a fluorinated w-ZnO(0001) slab (bridging F: 5.6 nm⁻²) with 3.7 HF nm⁻² adsorbed (cell area 1.08 nm²) was studied in r²SCAN+rVV10 (remark: a rebuilt layer, which a real surface needn't reach; from a provisional projection; the polar slab has an unscreened field), where its mean ICOHP per H–O bond, added H with 1 O neighbours equals -9.30 eV and its mean H-O bond order (ICOBI) for added H bonded to 1 O equals 0.80.
Within r²SCAN+rVV10, originally adsorbate-free amorphous HfO₂ following an uptake of 7.5 HF per nm² (cell area 1.20 nm²) (remark: a rebuilt layer, which a real surface needn't reach; from a provisional projection; one patch of a glass that a learned potential made) is found to have a mean ICOHP per H–O bond, added H with 1 O neighbours of -9.15 eV and a mean H-O bond order (ICOBI) for added H bonded to 1 O of 0.74.
Within r²SCAN+rVV10, initially clean, siloxane-capped alpha-quartz SiO₂(0001) after adsorption of 7.0 × 10¹⁴ HF molecules/cm² (cell area 1.44 nm²) (remark: a rebuilt layer, which a real surface needn't reach; from a provisional projection) is found to have a mean ICOHP per H–O bond, added H with 1 O neighbours of -9.24 eV and a mean H-O bond order (ICOBI) for added H bonded to 1 O of 0.76.
initially bare α-Al2O3(0001), after adsorbing 15.3 HF per nm² (1.37 nm² cell) was studied in r²SCAN+rVV10 (remark: a rebuilt layer, which a real surface needn't reach; from a provisional projection), where its mean ICOHP per H–O bond, added H with 1 O neighbours equals -9.27 eV and its mean H-O bond order (ICOBI) for added H bonded to 1 O equals 0.74.